Calculated properties

PBE gives Mn6RuPdN2 in No. 123 (remark: doubtful) a density of states within about 0.2 eV of the Fermi energy of 0.723 states/eV per atom, a spin polarization near the Fermi level of 13.67 % and a largest atomic spin magnetic moment of 2.899 Bohr magnetons. PBEsol predicts that AlB2-type zirconium boride has a density of states within about 0.2 eV of the Fermi energy of 0.098 states/eV per atom. PBE+D3(BJ) predicts that CuSn3O4 in No. 25 (on the lattice of CdSn3O4) has a density of states within about 0.2 eV of the Fermi energy of 0.269 states/eV per atom. r2SCAN gives L12 Pt3Ga a density of states within about 0.2 eV of the Fermi energy of 0.617 states/eV per atom.